Computed values

With DD-r²SCAN, we obtain for interstitial Rh in monoclinic HfO2 (P21/c) (net spin 0 μB at charge +3 and 1 μB at charge +2) (remark: a lower electronic state was found; such barriers missed their lab check, and real ones can be far lower) a Marcus barrier height for electron trapping at the defect with charge +3 of 1.09 eV.
Calculations on a C-for-Si substitution in α-quartz SiO2 (P3221) (N↑ − N↓ equivalent to 1 μB at q = +1 and 0 μB at q = 0) with DD-r²SCAN (remark: other motions may carry the capture; one vibration describes it poorly; the carrier changes its orbital on the way; such barriers missed their lab check, and real ones can be far lower) yield a Marcus barrier height for electron trapping at the defect with charge +1 of 2.30 eV.
With HISS, we obtain for As on Si's site next to a vacancy of C in 4H-SiC (P63mc) (on the hexagonal site of C and the hexagonal site of Si, net spin 1 μB at charge +2 and 0 μB at charge +1) (remark: such barriers missed their lab check, and real ones can be far lower) a Marcus barrier height for electron trapping at the defect with charge +2 of 2.01 eV, a ΔEb for hole capture, q = +1 (classical, from potential energy curves along the configuration coordinate) of 0.29 eV and a hole capture barrier from Marcus theory (initial charge state +1) of 0.25 eV.
With r²SCAN, we obtain for a vacancy of O next to interstitial H in β-Ga2O3 (C2/m) (on the O site with 3 Ga neighbours at a mean 1.91 Å, net spin 0 μB at charge +3 and 1 μB at charge +2, in a metastable form at charge +3) (remark: it has rearranged away from the named sites; one charge is never the lowest (negative U); the pair isn't bound at some charges; one vibration describes it poorly; the host also self-traps holes; from an extrapolated curve; such barriers missed their lab check, and real ones can be far lower) a hole capture barrier from Marcus theory (initial charge state +2) of 0.02 eV.
Calculations on Co on Hf's site in HfZrO4 (Pc) (net spin 5 μB at charge 0 and 4 μB at charge -1) with HISS (remark: the same atoms are lower as another defect; a real capture probably passes through an excited state; the carrier changes its orbital on the way; the host also self-traps holes; such barriers missed their lab check, and real ones can be far lower) yield a hole capture barrier from Marcus theory (initial charge state -1) of 0.01 eV.
With r²SCAN, we obtain for interstitial Hf in diamond cubic Si (Fd-3m) (net spin 2 μB at charge +2 and 3 μB at charge +1) (remark: the spin is unsure; such barriers missed their lab check, and real ones can be far lower) a Marcus barrier height for electron trapping at the defect with charge +2 of 1.39 eV and a hole capture barrier from Marcus theory (initial charge state +1) of 0.00 eV.
Calculations on a Cr-for-Si substitution in β-Si3N4 (N↑ − N↓ equivalent to 2 μB at q = 0 and 3 μB at q = -1) with DD-r²SCAN (remark: such barriers missed their lab check, and real ones can be far lower) yield a hole capture barrier from Marcus theory (initial charge state -1) of 0.95 eV.
Calculations on a vacancy of Al in α-Al2O3 (R-3c) (net spin 3 μB at charge +2 and 2 μB at charge +1) with r²SCAN (remark: the same atoms are lower as another defect; the spin is unsure; from an extrapolated curve; such barriers missed their lab check, and real ones can be far lower) yield a hole capture barrier from Marcus theory (initial charge state +1) of 0.15 eV.